Calculated properties

[PBEsol (partly with r2SCAN force constants) + T-matrix and Boltzmann transport] AlSb [F-43m], O on Sb's site, charge +1, O relaxed off the site, no free-carrier scattering, 1e20 defects/cm³ (remark: the same calculation in r2SCAN missed its lab check on dopants that give free carriers; the defect's scattering is probably a little low): lattice thermal conductivity at 200 K = 14.0 W/(m K), lattice thermal conductivity at 400 K = 8.95 W/(m K), lattice thermal conductivity at 600 K = 6.80 W/(m K)
[r2SCAN + T-matrix and Boltzmann transport] MgO (magnesia), antimony substitutional on magnesium, defect charge -1, concentration 1e20 cm⁻³, carrier-phonon scattering not included (remark: this method missed its lab check on dopants that give free carriers; the defect's scattering is probably a little low; may not be converged in the phonon mesh): lattice thermal conductivity at 200 K = 28.1 W/(m K), lattice thermal conductivity at 400 K = 20.8 W/(m K), lattice thermal conductivity at 600 K = 15.4 W/(m K)
[PBEsol (partly with r2SCAN force constants) + T-matrix and Boltzmann transport] InAs (indium(III) arsenide), gold substitutional on indium, charge state 0, 2 unpaired spins, defect concentration 1e20 cm⁻³ (remark: the same calculation in r2SCAN missed its lab check; leaves out scattering by the defect's spin or reorientation; from a small supercell, whose images affect the defect strongly; the host's gap nearly or wholly closes in this functional): lattice thermal conductivity at 200 K = 12.9 W/(m K), lattice thermal conductivity at 400 K = 7.46 W/(m K), lattice thermal conductivity at 600 K = 5.21 W/(m K)
[HSE06 (partly with r2SCAN force constants) + T-matrix and Boltzmann transport] cubic BAs [F-43m], Mo on B's site, neutral, 1 unpaired electron, 1e20 defects/cm³ (remark: the same calculation in r2SCAN missed its lab check; leaves out scattering by the defect's spin or reorientation; rough, as its electronic state depends on the k-points): lattice thermal conductivity at 200 K = 163 W/(m K), lattice thermal conductivity at 400 K = 109 W/(m K), lattice thermal conductivity at 600 K = 89.4 W/(m K)
[HSE06 (partly with r2SCAN force constants) + T-matrix and Boltzmann transport] bixbyite indium sesquioxide, nickel interstitial defect, defect charge +4, concentration 1e20 cm⁻³, carrier-phonon scattering not included (remark: the same calculation in r2SCAN missed its lab check on dopants that give free carriers; the defect's scattering is probably a little low): lattice thermal conductivity at 200 K = 10.8 W/(m K), lattice thermal conductivity at 400 K = 6.28 W/(m K), lattice thermal conductivity at 600 K = 4.73 W/(m K)
[HSE06 (partly with r2SCAN force constants) + T-matrix and Boltzmann transport] zinc-blende aluminium phosphide [F-43m], ruthenium substitutional on aluminum, defect charge +1, concentration 1e20 cm⁻³, carrier-phonon scattering not included (remark: the same calculation in r2SCAN missed its lab check on dopants that give free carriers; the defect's scattering is probably a little low): lattice thermal conductivity at 200 K = 68.7 W/(m K), lattice thermal conductivity at 400 K = 39.2 W/(m K), lattice thermal conductivity at 600 K = 28.1 W/(m K)
[PBEsol (partly with r2SCAN force constants) + T-matrix and Boltzmann transport] zinc-blende silicon carbide, iron substitutional on carbon, q = +3, spin moment 3 μB, Fe relaxed off-site into an interstitial-vacancy-like configuration, defect density 1e20 cm⁻³, without phonon-carrier scattering (remark: the same calculation in r2SCAN missed its lab check on dopants that give free carriers; the defect's scattering is probably a little low; leaves out scattering by the defect's spin or reorientation; may not be converged in the phonon mesh; from a small supercell, whose images affect the defect strongly): lattice thermal conductivity at 200 K = 225 W/(m K), lattice thermal conductivity at 400 K = 127 W/(m K), lattice thermal conductivity at 600 K = 93.3 W/(m K)
[PBEsol (partly with r2SCAN force constants) + T-matrix and Boltzmann transport] monoclinic gallia, arsenic interstitial defect, +5 charge state, 1 × 10²⁰ defects per cm³, excluding scattering by free carriers, isotropic average (remark: the same calculation in r2SCAN missed its lab check on dopants that give free carriers; the defect's scattering is probably a little low): lattice thermal conductivity at 200 K = 14.4 W/(m K), lattice thermal conductivity at 400 K = 8.22 W/(m K), lattice thermal conductivity at 600 K = 5.97 W/(m K)